DFT results

Co$_4$PdFe (space group Pmm2) by GGA-PBEsol -> frequency of the lowest Γ-point optical mode (negative values denote imaginary frequencies) 90.31 cm^-1
FrCsPtH$_2$ (space group P4/nmm) by HSE -> mean atomic volume 28 Å³/atom
AgAlO$_2$ (silver aluminium oxide) (space group P6$_3$/mmc) by WC -> m$_e$* 0.50 m_0
Cr$_3$Fe (space group Cmcm) by GGA-PBEsol -> heat of formation 0.1 eV atom⁻¹
SrZrSb (space group I4/mmm) by r²SCAN -> heat of formation -0.8 eV atom⁻¹
ordered Hg$_{0.5}$Zn$_{0.5}$Se$_{0.125}$S$_{0.125}$Te$_{0.75}$ (space group P1), +2.4% biaxial strain parallel to (001) by PET-OMat-S (machine-learned potential) -> mean atomic volume 32 Å³/atom
ordered Ti$_{0.25}$Zr$_{0.75}$Pt (space group Pmmm) by PET-OMat-S (machine-learned potential) -> heat of formation -0.9 eV atom⁻¹
MnFeZrGe2 (space group I-4m2), at 1.5 GPa by mTASK -> average DOS within approximately ±0.2 eV of the Fermi level 0.358 states/eV per atom, spin polarisation of the electronic states near the Fermi level -30.25 %, max. atomic spin moment m$_s$ 3.508 μ_B
ordered Ga$_{0.5}$Al$_{0.5}$P$_{0.625}$As$_{0.375}$ (space group Pmm2) by M11-L -> 50th-percentile optical transition energy 4.776 eV
Ti$_5$Co$_3$ (space group P4/mmm), pressure: 3 GPa by r²SCAN -> mean atomic volume 14 Å³/atom
MgMnRu$_2$ (space group R-3m), -1.5% biaxial strain parallel to (0001) by GGA-PBEsol -> average DOS within approximately ±0.4 eV of the Fermi level 1.064 states/eV per atom, max. atomic spin moment m$_s$ 2.283 μ_B, ΔE vs. the undeformed cell 7.458 meV/atom, average in-plane stress (tensile positive) -6.011 GPa
TiNi$_6$Ge$_6$ (space group P6/mmm) by PBEsol+DMFT -> max. long-lived d moment (PM state) 0.424 μ_B, largest instantaneous d-shell moment m$_{inst}$ 1.653 μ_B, mass enhancement factor 1.331
P$_2$Ir$_2$O$_7$ (space group Fd-3m) by r²SCAN -> volumetric mass density 7.948 g cm⁻³, average distance from each atom to its closest neighbor 2.007 Å, lattice parameter a 9.773 Å, mean distance d$_{avg}$ of the 2 nearest atoms from the P site 2.116 Å
L1₂-ordered Pt$_3$Ag by BLYP -> heat of formation 0.0 eV atom⁻¹
InAl$_5$As$_3$P$_3$ (space group P3m1), -2.25% [11-20] uniaxial strain by GGA-PBEsol -> mean atomic volume 22 Å³/atom
ordered Pb$_2$ZnSe$_{2.5}$Te$_{0.5}$ (space group P3m1) by r²SCAN -> m$_e$* 0.61 m_0